compound & symmetry & system & theory & remark & result \\
\hline
CAuClSe & Cmcm, No. 63 & - & TASK & - & electron effective mass 0.99 mₑ \\
GdAgS$_2$ (gadolinium silver sulfide) & R$\bar{3}$m, No. 166 & - & PBEsol & doubtful & electron effective mass 6.29 mₑ \\
ordered In$_{0.75}$Al$_{0.25}$P$_{0.375}$As$_{0.625}$ & R3m, No. 160 & - & PET-OMat-S (machine-learned potential) & without LO-TO splitting & maximum zone-center phonon frequency (no LO-TO splitting) 412 cm⁻¹ \\
CaTiF6 & Fm-3m & +2% biaxial strain in the (001) plane, other dimensions held & HSE06 & doubtful & electron effective mass 5.09 mₑ \\
CaIn$_2$GeCl$_6$ & R3, No. 146 & - & AM05 & - & E$_f$ -1.34 eV atom⁻¹ \\
Al$_4$N$_2$AsP & P3m1, No. 156 & at 10 GPa & r2SCAN & - & V/N 13.6 Å^3/atom \\
Mn3Al3SiGe2 & Aem2 & - & PBEsol & - & V/N 12.5 Å^3/atom \\
In5Te6 & C2/m & -3% biaxial strain in the (010) plane & r2SCAN & - & distance from tellurium to the furthest atom in its first coordination sphere 3.135 angstrom; (010) out-of-plane strain 2.594 % \\